DFT results

compound & symmetry & method & result \\
\hline
Ti-Pd-Zn-In compound TiPd$_2$Zn$_2$In & #164 & r2SCAN & calculated energy band gap 0.00 eV \\
RbAg2F7 & C2/c & r2SCAN & m$_e$* 3.90 m_e \\